Calculated properties

Crystal & Case & Theory & Remark & Result \\
\hline
substitutional Ru at the Sc site 0.2 Å below the Al/Sc-terminated Al$_3$Sc(111) surface & - & r2SCAN+rVV10 on rescaled rev-vdW-DF2 geometries & the same calculation in rev-vdW-DF2 missed its lab check on pure metals & formation energy of substitutional Ru on the Sc site (referenced to the elemental solids) 0.41 eV; segregation energy relative to the equivalent site 4.9 Å below the surface (negative if this site is favored) -1.25 eV \\
one Sb-for-Si substitution 0.4 Å deep in TaSi$_2$(10$\bar{1}$2) with Si termination & - & r2SCAN+rVV10 on rescaled rev-vdW-DF2 geometries & the same calculation in rev-vdW-DF2 missed its lab check on pure metals & ΔE for host + SbH$_3$(g) → host with Sb in place of one Si + 3/2 H$_2$(g) + Si(s) -2.10 eV; segregation energy relative to the equivalent site 4.2 Å below the surface (negative if this site is favored) -2.46 eV \\
Cu(100) with one top-layer Cu atom replaced by Ru & - & BEEF-vdW on rescaled rev-vdW-DF2 geometries & the same calculation in rev-vdW-DF2 missed its lab check on pure metals & formation energy of substitutional Ru on the Cu site (referenced to the elemental solids) 1.72 eV; segregation energy relative to the equivalent site 5.4 Å below the surface (negative if this site is favored) 0.81 eV \\
N in place of one Rh atom 1.8 Å below the Rh(100) surface & N relaxes off the site & BEEF-vdW on rescaled rev-vdW-DF2 geometries & the same calculation in rev-vdW-DF2 missed its lab check on pure metals & ΔE for host + NH$_3$(g) → host with N in place of one Rh + 3/2 H$_2$(g) + Rh(s) 1.69 eV; segregation energy relative to the equivalent site 3.7 Å below the surface (negative if this site is favored) -1.96 eV \\
B substituting for one Co atom at a depth of 3.8 Å in Si-terminated CoSi$_2$(111) & - & r2SCAN+rVV10 on rescaled rev-vdW-DF2 geometries & the same calculation in rev-vdW-DF2 missed its lab check on pure metals; the thin clean slab is slightly more stable with its upper planes slid & B-for-Co substitutional energy with μ(B) = E(BH$_3$, gas) − (3/2)E(H$_2$, gas) and μ(Co) = E(FM bulk Co) per atom 0.40 eV \\
substitutional Mg at the Ir site 4.4 Å below the Al/Ir-terminated IrAl(110) surface & - & RPBE on rescaled rev-vdW-DF2 geometries & the same calculation in rev-vdW-DF2 missed its lab check on pure metals & formation energy of substitutional Mg on the Ir site (referenced to the elemental solids) 1.86 eV \\
one S-for-Si substitution 4.5 Å deep in IrSi(011) with Si termination & axes b < a < c & BEEF-vdW on rescaled rev-vdW-DF2 geometries & the same calculation in rev-vdW-DF2 missed its lab check on pure metals; a whole plane shifted sideways, so it may depend on the slab's size & formation energy of substitutional S on the Si site relative to H$_2$S(g) − H$_2$(g) and Si(s) 1.82 eV \\
Ta in place of one Ir atom 4.6 Å below the stepped Ir(211) surface & - & r2SCAN+rVV10 on rescaled rev-vdW-DF2 geometries & the same calculation in rev-vdW-DF2 missed its lab check on pure metals & formation energy of substitutional Ta on the Ir site (referenced to the elemental solids) -2.13 eV \\
S substituting for one Ru atom at a depth of 4.3 Å in Al-terminated RuAl(100) & - & BEEF-vdW on rescaled rev-vdW-DF2 geometries & the same calculation in rev-vdW-DF2 missed its lab check on pure metals & formation energy of substitutional S on the Ru site relative to H$_2$S(g) − H$_2$(g) and Ru(s) 1.71 eV \\
Zn-for-W substitution in amorphous WN & mean over sites & r²SCAN & not checked against measurements; a learned potential made the glass & E$_f$ of the substitutional defect relative to bulk Zn and bulk W 0.93 eV \\
Al in place of one Ni atom 5.2 Å below the ferromagnetic Ni(100) surface & - & BEEF-vdW on rescaled rev-vdW-DF2 geometries & the same calculation in rev-vdW-DF2 missed its lab check on pure metals & E$_f$(Al_Ni) vs. solid Al and FM bulk Ni -1.57 eV \\
Br-doped stepped Mo(321) (one dopant atom on the Mo site 0.7 Å below the surface) & Br relaxes off the site & r2SCAN+rVV10 on rescaled rev-vdW-DF2 geometries & the same calculation in rev-vdW-DF2 missed its lab check on pure metals & substitution energy ΔE$_{sub}$ (Br source: HBr gas minus 0.5 H$_2$, Mo sink: solid Mo) -1.12 eV; segregation energy relative to the equivalent site 4.0 Å below the surface (negative if this site is favored) -5.13 eV \\